Cu (Fm-3m), W on Cu's site at the 1/2⟨110⟩ 60° dislocation, Burgers vector 1/2⟨110⟩, line along ⟨110⟩, glide plane (111), one defect per 7.6 Å of line by DFT-PBEsol => distance from W to its nearest atom (at the core) 2.51 Å, Löwdin charge of W (at the core) -0.57 e, distance of its best site from the core's centre 3.5 Å, excess Voronoi volume of its best site in the clean core 5.9 %